Computed values

PBEsol run on PtRhCo8 in P21/m, 2 + 2 superlattice finished: mean distance from Rh to its 12 nearest neighbours = 2.523 Å, mean distance from Pt to its 12 nearest neighbours = 2.544 Å
r2SCAN run on NiRhTa₂ in P2/m, 2/2 superlattice finished: mean distance from Rh to its 12 nearest neighbours = 2.781 Å, mean distance from Ni to its 12 nearest neighbours = 2.743 Å